Simulation summary

crystal  case  functional  remark  result
clean Ir(111) surface  Si atom (bonded to N and 3 C) of intact adsorbed SiMe3(NMe2), coverage 0.98 per nm²  r2SCAN ΔSCF on r2SCAN+rVV10 geometries  not checked against measurements  core-level Si 2p3/2 binding-energy shift (relative to Si bonded to N and 3 C in gaseous SiMe3(NMe2), after adding the adsorbate-free surface's work function) 0.49 eV; initial-state part of the Si 2p3/2 shift (relative to Si bonded to N and 3 C in gaseous SiMe3(NMe2), after adding the adsorbate-free surface's work function) 2.23 eV; final-state (screening) part of the Si 2p3/2 shift (relative to Si bonded to N and 3 C in gaseous SiMe3(NMe2), after adding the adsorbate-free surface's work function) -1.74 eV
bare Mo(110)  reaction Mo(cht)(CO)3 → Mo(cht)(CO)3* (between the inhibitors; Mo(cht)(CO)3 = tricarbonyl(cycloheptatriene)molybdenum) at a full inhibitor layer of (dimethylamino)trimethylsilane (bound by SiMe3(NMe2) → SiC5H14N* + ½ H2; 2.0 per nm²), 1.54 nm² cell  rev-vdW-DF2//r2SCAN+rVV10  not checked against measurements; the inhibitors move aside, over an unknown barrier  reaction energy from the separated reactants to the adsorbed products -4.12 eV